DFT results

[r2SCAN] Ba3Sb2O8 [R-3m], under biaxial strain of -1.2% in the (0001) plane: energy difference ΔE with respect to the unstrained lattice = 1.713 meV per atom, average in-plane stress (σ_xx + σ_yy)/2 (tensile > 0) = -1.336 GPa
[PET-OMAD-S (machine-learned potential)] Y3AlN [Pm-3m], under biaxial strain of +0.8% in the (111) plane: energy difference ΔE with respect to the unstrained lattice = 1.648 meV per atom, average in-plane stress (σ_xx + σ_yy)/2 (tensile > 0) = 1.565 GPa
[PET-MAD-S 1.6 (machine-learned potential)] ZnHfN2 [I-42d], +2.4% biaxial strain in the (001) plane, other dimensions held: energy difference ΔE with respect to the unstrained lattice = 13.90 meV per atom, average in-plane stress (σ_xx + σ_yy)/2 (tensile > 0) = 6.634 GPa
[PBEsol] Hg3ZnS2Te2 [Pmm2], under biaxial strain of +1.2% in the (001) plane: energy difference ΔE with respect to the unstrained lattice = 1.174 meV per atom, average in-plane stress (σ_xx + σ_yy)/2 (tensile > 0) = 0.557 GPa
[r2SCAN] CdZnS2 [P-4m2], -0.8% [001] uniaxial strain: energy difference ΔE with respect to the unstrained lattice = 0.231 meV per atom, uniaxial stress (tension positive) = -0.326 GPa
[GFN1-xTB (tight binding)] C [R-3m], +3.6% uniaxial strain along [0001]: energy difference ΔE with respect to the unstrained lattice = 0.803 meV per atom, uniaxial stress (tension positive) = 0.762 GPa
[r2SCAN+rVV10] YPdP [P63/mmc], +3% biaxial strain in the (0001) plane, other dimensions held: energy difference ΔE with respect to the unstrained lattice = 32.70 meV per atom, average in-plane stress (σ_xx + σ_yy)/2 (tensile > 0) = 8.907 GPa
[PBEsol] Y2ScInN4 [P4mm], +2% biaxial strain in the (001) plane, other dimensions held: energy difference ΔE with respect to the unstrained lattice = 12.16 meV per atom, average in-plane stress (σ_xx + σ_yy)/2 (tensile > 0) = 7.251 GPa
[r2SCAN] Ba4SrAu2S7O [Cm], under biaxial strain of +1.5% in the (100) plane: energy difference ΔE with respect to the unstrained lattice = 1.713 meV per atom, average in-plane stress (σ_xx + σ_yy)/2 (tensile > 0) = 0.666 GPa
[PBEsol] ZnS (zinc sulfide) [P6_3mc], -0.5% [1-100] uniaxial strain: energy difference ΔE with respect to the unstrained lattice = 0.150 meV per atom, uniaxial stress (tension positive) = -0.502 GPa
[r2SCAN] SnGe5N8 [F-43m], -1.6% biaxial strain in the (001) plane: energy difference ΔE with respect to the unstrained lattice = 6.136 meV per atom, average in-plane stress (σ_xx + σ_yy)/2 (tensile > 0) = -5.998 GPa
[GFN1-xTB (tight binding)] 2H-silicon carbide [P6_3mc], under biaxial strain of -1.5% in the (11-20) plane: energy difference ΔE with respect to the unstrained lattice = 7.480 meV per atom, average in-plane stress (σ_xx + σ_yy)/2 (tensile > 0) = -7.157 GPa
[PBEsol] MgCu2SiS4 [Pmn21], +1% biaxial strain in the (001) plane: energy difference ΔE with respect to the unstrained lattice = 1.638 meV per atom, average in-plane stress (σ_xx + σ_yy)/2 (tensile > 0) = 1.432 GPa
[PET-MAD-S 1.6 (machine-learned potential)] NbAs (niobium arsenide) [I4_1md], sheared by +5.4% between the [100] and [001] axes: energy difference ΔE with respect to the unstrained lattice = 14.54 meV per atom, shear stress = 5.052 GPa
[PBEsol] InAlN2 [R3m], under biaxial strain of +1.5% in the (10-10) plane: energy difference ΔE with respect to the unstrained lattice = 5.254 meV per atom, average in-plane stress (σ_xx + σ_yy)/2 (tensile > 0) = 4.518 GPa
[r2SCAN] In2TaNbO8 [P2], +0.75% biaxial strain in the (010) plane: energy difference ΔE with respect to the unstrained lattice = 1.274 meV per atom, average in-plane stress (σ_xx + σ_yy)/2 (tensile > 0) = 2.246 GPa
[EAM (force field)] C15 ZrCo2 [Fd-3m], +0.8% uniaxial strain along [001]: energy difference ΔE with respect to the unstrained lattice = 0.368 meV per atom, uniaxial stress (tension positive) = 1.065 GPa
[PET-MAD-S 1.6 (machine-learned potential)] InCdGaF6 [P312], +3.6% biaxial (0001) strain at constant perpendicular cell length: energy difference ΔE with respect to the unstrained lattice = 16.61 meV per atom, average in-plane stress (σ_xx + σ_yy)/2 (tensile > 0) = 4.041 GPa
[PET-OMAD-S (machine-learned potential)] orthorhombic MgSiN2 [Pna21], +1.6% biaxial strain in the (001) plane, other dimensions held: energy difference ΔE with respect to the unstrained lattice = 7.222 meV per atom, average in-plane stress (σ_xx + σ_yy)/2 (tensile > 0) = 6.556 GPa
[PBEsol] Pb4CdSTe4 [R3m], sheared by +3.6% between the [11-20] and [1-100] axes: energy difference ΔE with respect to the unstrained lattice = 2.530 meV per atom, shear stress = 0.746 GPa
[PET-OMAD-S (machine-learned potential)] NbRh5 [Cmmm], under biaxial strain of +1.2% in the (001) plane: energy difference ΔE with respect to the unstrained lattice = 5.259 meV per atom, average in-plane stress (σ_xx + σ_yy)/2 (tensile > 0) = 4.888 GPa
[PET-MAD-S 1.6+D3(BJ) (machine-learned potential)] Ba4Ge3O10 [I4/mmm], +0.75% [110] uniaxial strain: energy difference ΔE with respect to the unstrained lattice = 0.575 meV per atom, uniaxial stress (tension positive) = 1.905 GPa
[BEEF-vdW] CaGe3S4 [Pm], +2.4% biaxial (010) strain at constant perpendicular cell length: energy difference ΔE with respect to the unstrained lattice = 4.633 meV per atom, average in-plane stress (σ_xx + σ_yy)/2 (tensile > 0) = 1.311 GPa
[r2SCAN+rVV10] Sn2Si3Ge5 [R3m], sheared by +1.5% between the [0001] and [1-100] axes: energy difference ΔE with respect to the unstrained lattice = 0.718 meV per atom, shear stress = 0.641 GPa
[CHGNet 0.3.0 (machine-learned potential)] CoNiCuSn2 [P3m1], under biaxial strain of +1% in the (11-20) plane: energy difference ΔE with respect to the unstrained lattice = 0.917 meV per atom, average in-plane stress (σ_xx + σ_yy)/2 (tensile > 0) = 0.968 GPa
[MACE-MPA-0 (machine-learned potential)] CaRuO4 [I41/a], -0.5% biaxial strain in the (001) plane: energy difference ΔE with respect to the unstrained lattice = 0.258 meV per atom, average in-plane stress (σ_xx + σ_yy)/2 (tensile > 0) = -0.614 GPa
[MS1] zinc-blende HgSe [F-43m], -1% biaxial strain in the (111) plane: energy difference ΔE with respect to the unstrained lattice = 1.616 meV per atom, average in-plane stress (σ_xx + σ_yy)/2 (tensile > 0) = -0.843 GPa
[PET-OMat-S (machine-learned potential)] beta-zirconium monosilicide [Cmcm], +2.4% [010] uniaxial strain: energy difference ΔE with respect to the unstrained lattice = 8.722 meV per atom, uniaxial stress (tension positive) = 6.413 GPa
[PET-OMat-S+D3(BJ) (machine-learned potential)] InAl4N5 [R-3m], -1.6% biaxial strain in the (0001) plane: energy difference ΔE with respect to the unstrained lattice = 9.304 meV per atom, average in-plane stress (σ_xx + σ_yy)/2 (tensile > 0) = -10.46 GPa
[EAM (force field)] full-Heusler TaFe2Al [Fm-3m], under biaxial strain of +0.8% in the (110) plane: energy difference ΔE with respect to the unstrained lattice = 1.114 meV per atom, average in-plane stress (σ_xx + σ_yy)/2 (tensile > 0) = 1.600 GPa
[PET-OMAD-S (machine-learned potential)] CaZnGa2Al [I-4m2], under biaxial strain of +1.5% in the (001) plane: energy difference ΔE with respect to the unstrained lattice = 2.933 meV per atom, average in-plane stress (σ_xx + σ_yy)/2 (tensile > 0) = 1.613 GPa
[rVV10] Ca2CdIBr5 [Cm], +2.4% [010] uniaxial strain: energy difference ΔE with respect to the unstrained lattice = 1.943 meV per atom, uniaxial stress (tension positive) = 0.788 GPa